Computed values

| crystal | symmetry | case | theory | remark | result |
|---|---|---|---|---|---|
| reaction Co(iPr-amd)2* → Co(iPr-amd)* + iPr-amd* on Co/Si-terminated CoSi2(110) | - | iPr-amd: N,N'-diisopropylacetamidinate | RPBE//rev-vdW-DF2 | the surface itself rearranges; may be bound too weakly, as this method favours another spin; DFT didn't follow the whole path; further bonds break past the saddle | energy of the transition state relative to the gas-phase reactant 1.41 eV |
| (100)-oriented aluminum with 3.1 × 10¹⁴ fluorine atoms/cm² added to its bare surface | - | recoil ejection of AlF from the surface, E_recoil = 8.665 eV applied to AlF as a whole along the outward surface normal, 3 Al-F surface bonds, Al 1.62 Å below the topmost atom, 1.27 nm² cell, 0 K, single trajectory, desorbing fragment = kicked atoms and any ligands dragged along, minus those lost | r2SCAN molecular dynamics | - | kinetic energy of the departing fragment along the normal (at 8.83 fs) 6.98 eV; kinetic energy of the departing fragment along the normal (at 20.6 fs) 3.55 eV; kinetic energy of the departing fragment along the normal (at 35.71 fs) 1.08 eV; kinetic energy of the departing fragment along the normal (at 182.38 fs) 1.78 eV; kinetic energy of the departing fragment along the normal (at 199.02 fs) 1.37 eV; kinetic energy of the departing fragment along the normal (at 335.87 fs) 0.23 eV |
| AlFI(ads) → AlI(ads) + F(ads) on Al-terminated NiAl(100) | - | - | RPBE//rev-vdW-DF2 | - | activation barrier from the adsorbed reactant 0.45 eV |
| the aqueous cleavage of the Si-O bond of Si(OH)2F-OH by OH⁻ | - | 3 further explicit waters, etchant at 1 mol/L, associative path | ωB97M-V/SMD//B3LYP-D4 | this method missed its lab check | Gibbs energy barrier at 25 °C (largest rise from the reactants or any minimum reached first) 49.6 kJ/mol; log10 of the Eyring rate per bond in s⁻¹ (25 °C, 1 mol/L of etchant) 4.1; log10 of the second-order Eyring rate constant per bond in L mol⁻¹ s⁻¹ (25 °C, dilute limit) 8.5 |
| 4H-silicon carbide | - | sulfur–fluorine defect pair (S_C–Fᵢ), minimum-energy configuration at every charge state | HSE06 | not checked against measurements | transition level above valence band (0/-1) 3.07 eV; pressure coefficient of the transition level's height above the valence band (0/-1) 5 meV/GPa; pressure coefficient of the transition level's depth below the conduction band (0/-1) -3 meV/GPa |
| c-boron nitride | - | carbon–silicon defect pair (C_N–Si_B), charge +1, spin 1/2, about C3v symmetry, nucleus: C with 3 B at 1.56 to 1.57 Å and 1 Si at 1.74 Å, part of the defect and with the most spin | DD-PBE0 on HSE06 geometries | probably depends on the cell's size | isotropic ¹³C hyperfine coupling a 68.4 MHz; axial ¹³C hyperfine coupling b (A∥ = a + 2b) 27.7 MHz; net spin on the atom (in its Voronoi cell) 0.251 electrons |
| Nb on Mo's site beside O on Te's site in free-standing monolayer 2H-MoTe2 | - | - | rev-vdW-DF2 | not checked against measurements | binding energy (positive if they attract) (between neutral defects) 0.32 eV |
| amorphous HfO2 on amorphous InGaZn4O7 | - | Hf on Zn's site with added H (charge +3; 3.5 Å into the amorphous InGaZn4O7 from the interface; nearest its centre are H at 1.5 Å, Hf at 1.5 Å and O at 1.9 Å) in a stack | PBEsol on HSE06 geometries | atoms' shifts narrowly missed their lab check; one small model of the interface; includes a wider rearrangement of the stack | initial-state O 1s binding-energy shift caused by the defect (one atom 1.9 Å from the defect's centre) 0.40 eV; initial-state O 1s binding-energy shift caused by the defect (one atom 2.0 Å from the defect's centre) 0.60 eV; initial-state O 1s binding-energy shift caused by the defect (one atom 2.2 Å from the defect's centre) 0.17 eV; initial-state O 1s binding-energy shift caused by the defect (one atom 2.3 Å from the defect's centre) 0.44 eV; initial-state O 1s binding-energy shift caused by the defect (one atom 2.4 Å from the defect's centre, the lower in value of 2 sorts there) -0.04 eV; initial-state O 1s binding-energy shift caused by the defect (one atom 2.4 Å from the defect's centre, the higher in value of 2 sorts there) 0.03 eV |
| a-In-Zn-O (cation ratio In:Zn = 1:5) | - | Zn atom (bonded to 4 O at 1.89 to 2.09 Å), quenched sample no. 5, free of defects | r2SCAN with semicore states | such values missed their lab check; a learned potential made the glass | quadrupole coupling C_Q of ⁶⁷Zn -21.5 MHz |
| titanium nitride | Fm-3m, no. 225 | triangular-microfaceted close-packed step (B step) between N-terminated (111) terraces, 1 ML high, unreconstructed | r2SCAN+rVV10 on rescaled PBEsol geometries | not checked against measurements; a single point with large forces left, so relaxing it would change the energy; run without spin, though a magnetic state lies lower; may include a rearrangement that the flat terrace's cell can't make; the unreconstructed terrace may be unstable against steps; fitted to a few narrow terraces | step-step repulsion coefficient A (in an energy per length of A/w² for terraces of width w) 4076 meV Å |
| BAs (F-43m) with Ge on 1.56% of the B sites (5.7×10²⁰ cm⁻³) | - | periodic array of neutral dopants, at the undoped r2SCAN lattice, no spin-orbit coupling | LAK on r2SCAN geometries | not checked against measurements | Fermi level above the conduction band edge (undoped host with as many electrons in jellium) 0.192 eV |
| bare Ta(110) | - | surface Ta atom (bonded to 10 Ta, and to Cl and Ti of the adsorbate; 0.1 Å above the adsorbate-free surface's top heavy atom; one of 2 alike) beside the adsorbed product of the step TiCl3* → TiCl2* + Cl* (earlier: TiCl4 dissociates at its bond to Cl), coverage 0.81 per nm² | PBEsol ΔSCF on r2SCAN+rVV10 geometries | its lab check passed, but had no case like this; may be in another magnetic state; the product may have lower forms | core-level Ta 4f7/2 binding energy (from the Fermi level, calibrated to one measured line) 22.07 eV; core-level Ta 4f7/2 binding-energy shift (relative to the substrate's own line) 0.50 eV |
| lone Ga ad-atom on Ir(100) | - | - | transition-state theory on PBEsol with r2SCAN+rVV10's prefactor | the same calculation in r2SCAN+rVV10 missed its lab check on barriers | rate per path of hopping in the easiest direction (25 °C) 0.0088 s⁻¹; rate per path of hopping in the easiest direction (100 °C) 8.5 s⁻¹; rate per path of hopping in the easiest direction (250 °C) 22000 s⁻¹; rate per path of hopping in the easiest direction (400 °C) 1.7e+06 s⁻¹ |
| a-In–Ga–Zn–O with cation ratio In:Ga:Zn = 4:2:3 | - | O atom (bonded to 3 In and 1 Zn; 2.56 Å from the defect) at an O vacancy with one H 3.5 Å away (charge -1; as H on metal; the missing O was bonded to 3 In and 1 Zn; the metals nearest to the vacant site are In at 1.9 Å, In at 2.2 Å, In at 2.2 Å, In at 2.4 Å and Zn at 2.9 Å) | r2SCAN | not checked against measurements; a learned potential made the glass; it may ionize in a larger cell; metals trap two of the electrons, and in HSE06 such forms are almost never as stable as charge +1; without the cell's charged background, about 0.2 eV higher per unit of positive charge; with the core hole its sign may differ | initial-state O 1s binding-energy shift (relative to its element's mean in the defect-free film) 0.04 eV; initial-state O 1s binding-energy shift (relative to the same atom without the defect) 0.42 eV |
| layered hexagonal (held flat) AlN with Mg on 25% of the cation sites and Zr on 25% of the cation sites, with the dopants confined to every second basal plane | - | stress-free, Al24Mg12Zr12N48 cell | r2SCAN+rVV10 | not checked against measurements | energy relative to the wurtzite phase 68.0 meV per formula unit |
| MoOCl₄ on CO/Mo(110) at a precoverage of 10.7 CO/nm² | - | surface cell area 1.12 nm² | optB88-vdW//rev-vdW-DF2 | the same calculation in rev-vdW-DF2 missed its lab check on clean surfaces; a pose with a barely broken bond is lower; an adsorbed state may be short-lived; it may split as it lands; it binds differently on the clean surface | change in adsorption energy from the clean surface (positive if weaker) 5.46 eV |
| Hf diffusion along the Cu(111)/Si-terminated 3C-SiC(111) coincidence interface | - | 13:9 coincidence cell, rotation angle 13.9°, SiC strained by -1.4% and -1.4% | PBEsol | the same calculation in r2SCAN missed its lab check; an idealized interface | activation energy including any defect formation (along [-101]) 2.15 eV; activation energy including any defect formation (along [1-21]) 2.15 eV; activation energy in the easiest direction minus the bulk's 0.40 eV; activation energy in the easiest direction minus the bulk's, plus the segregation energy -0.48 eV |
| the gas-phase protolysis Zr(OH)3Cl + H2O → Zr(OH)4 + HCl | - | - | transition-state theory with Eckart tunneling on r2SCAN-D4//ωB97X-D3(BJ) | the same calculation in ωB97M-V missed its lab check on rates | log10 of the rate constant in cm³ molecule⁻¹ s⁻¹ (100 °C, high-pressure limit) -15.3; log10 of the rate constant in cm³ molecule⁻¹ s⁻¹ (200 °C, high-pressure limit) -14.7; log10 of the rate constant in cm³ molecule⁻¹ s⁻¹ (300 °C, high-pressure limit) -14.4; log10 of the rate constant in cm³ molecule⁻¹ s⁻¹ (400 °C, high-pressure limit) -14.2 |
| a-In-Zn-O (cation ratio In:Zn = 1:1) | - | In atom (bonded to 5 O; to 6 O without the defect; 3.53 Å from the defect) at an O vacancy (charge +2; the missing O was bonded to 3 In and 1 Zn; nearest metals In at 2.0 Å, Zn at 2.2 Å, In at 2.4 Å, In at 2.5 Å and In at 3.5 Å) | r2SCAN | not checked against measurements; a learned potential made the glass; without the cell's charged background, about 0.2 eV higher per unit of positive charge; with the core hole its sign may differ | initial-state In 1s binding-energy shift (relative to its element's mean in the defect-free film) 0.67 eV; initial-state In 1s binding-energy shift (relative to the same atom without the defect) -0.01 eV |
| aqueous-phase rupture of the Si–O linkage in Si(OSiH₃)(OH)F-OSiH₃, a cluster mimicking SiO₂, by HF₂⁻ in the presence of NH₄⁺ | - | microsolvated by 3 additional H2O, c(preassociated etchant) = 1 mol/L, associative path | PBE0-D3(BJ)/SMD//B3LYP-D4 | this method missed its lab check; the change with temperature is unreliable | log10 of the Eyring rate per bond in s⁻¹ (80 °C, 1 mol/L of preassociated etchant) 4.6 |
| Si₀.₅Ge₀.₅(100) with every Si–Ge dimer saturated by OH (on Si) and H (on Ge), adjacent dimers in a row oppositely oriented | - | C atom (in C5H2F6O2; bonded to O and 2 C) of reacted hexafluoroacetylacetone (enol) (inserted into a surface Ge-Si bond), θ = 0.82 nm⁻² | PBEsol ΔSCF on r2SCAN+rVV10 geometries | its lab check passed, but had no case like this; one random arrangement of the alloy; other products may be lower; less sure, as electrons probably drifted into a level that the hole pulls down | core-level C 1s binding energy (from the vacuum level of the adsorbate-free surface, calibrated to one measured line) 291.03 eV |
| reaction N₂H₄* + F* → NH₂NH* + HF* on the Pt(111) surface | - | - | RPBE//rev-vdW-DF2 | a lower minimum lies just before the saddle; the top lies below the separated reactants or products | activation barrier from the separately adsorbed reactants -0.28 eV |
| (101) face of α-cristobalite (SiO₂) bearing 4.9 single silanols (≡Si–OH) per square nanometre | - | reaction O-H* + Ge2H6 → O-GeH3* + GeH4 (first ligand exchange; GeH3 = germyl), 1.63 nm² supercell | transition-state theory on rev-vdW-DF2//r2SCAN+rVV10 | r2SCAN+rVV10 missed its lab check on barriers | log10 of the rate constant of crossing the barrier in s⁻¹ (from the adsorbed state, 300 °C) -4.3; log10 of the rate constant of crossing the barrier in s⁻¹ (from the adsorbed state, 400 °C) -2.0 |
| a-In–Ga–Zn–O with cation ratio In:Ga:Zn = 1:4:1 | - | O atom (neighbours Ga at 1.83 Å (which has 4 O), Ga at 1.92 Å (5 O), Ga at 1.98 Å (5 O)), melt-quench model no. 1, without defects, 1 eV smearing, energy calibration from the experimental ZnO peak position | LAK with a full core hole on r2SCAN geometries | not checked against measurements; a learned potential made the glass | peak cross-section of the O K-edge absorption (1st of 4 peaks) 0.95 Mb; peak cross-section of the O K-edge absorption (2nd of 4 peaks) 0.85 Mb; peak cross-section of the O K-edge absorption (3rd of 4 peaks) 0.55 Mb; peak cross-section of the O K-edge absorption (4th of 4 peaks) 0.46 Mb |
| O-vacancy complex with 2 N in place of 2 neighboring O, near the interface between amorphous Al₂O₃ and the amorphous SiO₂ beneath it | - | a-Al₂O₃ side of interface 1, d = 0.6 Å | HSE06 | one site in one model | net spin moment (charge state +2) 0.00 μB |
| I-covered Rh(100) at a coverage of 7.0 I atoms/nm², starting from the clean surface | - | removal of one surface atom as RhI3(g), 1.15 nm² surface cell | RPBE//r2SCAN+rVV10 | not checked against measurements; an upper bound; its electronic state is in doubt; r2SCAN+rVV10's magnetism here may be an artefact | removal energy (at the easiest site found, with any ligands taken from the surface) 3.23 eV |
| bare (001)-oriented monoclinic ZrO₂ surface | - | ordered monolayer of the carboxylic acid C5H10O2 (R-COOH → RCOO* + H*, R = butyl, H* on a surface anion), coverage 2.48 molecules nm⁻², 2 per surface cell | rev-vdW-DF2 | not checked against measurements; the surface may rebuild to a lower form; includes a rearrangement of the surface | reaction energy per molecule (from the uncoated surface and the gas, negative if favourable) -2.70 eV; reaction energy per area (from the uncoated surface and the gas, negative if favourable) -6.7 eV/nm² |
| wurtzite zinc oxide | - | nickel in an interstitial position, q = +2, 2 unpaired spins | PBEsol | - | on-site force constant of Ni (softest direction) 8.8 eV/Å²; on-site force constant of Ni (intermediate direction) 12.9 eV/Å²; on-site force constant of Ni (stiffest direction) 12.9 eV/Å² |
| (10-10) face of beta-Si₃N₄, initially unpassivated, after 1.5 N per square nanometer are each substituted with 3 Br | - | reaction N(surface) + 3/2 Br2(g) → 3 Br(surface) + 1/2 N2(g), 1.32 nm² surface cell | rev-vdW-DF2//r2SCAN+rVV10 | not checked against measurements; a rebuilt layer, which a real surface needn't reach | mean reaction energy (from zero up to this coverage) -5.72 eV |
| gas-phase silylation Ti(CH3)2Cp2 + SiH4 → Ti(SiH3)(CH3)2Cp + CpH | - | - | ωB97X-D3(BJ) | - | Ti-C distance (reacting bond in the first reactant) 2.36 Å; Ti-C Mayer bond order (reacting bond in the first reactant) 1.91; Hirshfeld charge on the Ti in the first reactant 0.34 e; H-Si distance (reacting bond in the second reactant) 1.48 Å; H-Si Mayer bond order (reacting bond in the second reactant) 0.96 |
| Mo₃Al | Pm-3n, no. 223 | randomly located oxygen interstitial defects (O_i), defect-to-lattice-site ratio 3.1:100 | PBEsol | - | density of states at the Fermi level 0.48 states/(eV atom) |
| ordered Hf₀.₅Zr₀.₅O₂ | Pc, no. 7 | aluminum–fluorine defect pair (Al_Zr–F_O), polar orthorhombic phase, Hf and Zr in alternate (001) planes, charge -1, spin 1/2, on the O site with 1 Hf and 2 Zr at a mean 2.11 Å, about C1 symmetry, nucleus: Hf with 7 O at 2.05 to 2.28 Å, 3.29 Å from the atom with the most spin | PBEsol on HSE06 geometries | hardly checked against measurements for such a metal; the isotropic part lacks core polarization | isotropic ¹⁷⁷Hf hyperfine coupling a -4.76 MHz; axial ¹⁷⁷Hf hyperfine coupling b (A∥ = a + 2b) 4.24 MHz |